DFT results

Ta2Fe3Pt4 [C2/m] was studied in DFT (r2SCAN), where its average net Bader charge per Ta atom equals 1.48 e, its average net Bader charge per Fe atom equals 0.40 e and its average net Bader charge per Pt atom equals -1.04 e.
Within r²SCAN+rVV10, Bi$_3$SnZnLa$_2$ [P-4m2, tetragonal] is found to have an average net Bader charge per La atom of 1.45 e, an average net Bader charge per Zn atom of -0.05 e, an average net Bader charge per Sn atom of -0.42 e and an average net Bader charge per Bi atom of -0.81 e.